rhombohedral CdLa₂MnO₆ in R3 (R3 configuration, 43% heteroatomic pairs) was studied in r2SCAN, where its total magnetic moment per atom equals 0.30 μB/atom.